interstitial-type In defect near the boundary of non-crystalline Al₂O₃ on non-crystalline InGa₃Zn₂O₈, depth 1.7 Å in amorphous InGa₃Zn₂O₈ measured from interface 1, bonds to 5 O in the +3 charge state and to 3 O and 1 Zn in the +1 state by HSE (remark: one site in one model; one charge is only metastable; the glass itself may hold the carrier; includes a wider rearrangement of the stack; not converged with the cell's size; this method missed its lab check; includes rebonding) -> Franck–Condon (vertical) transition level from charge +2 to +3, above Ev of a-InGa₃Zn₂O₈ 0.89 eV, Franck-Condon relaxation energy in charge state +3 after the vertical transition from +2 2.56 eV, mass-weighted atomic displacement on charge capture or emission, ΔQ (+3/+2) 27.9 amu^½ Å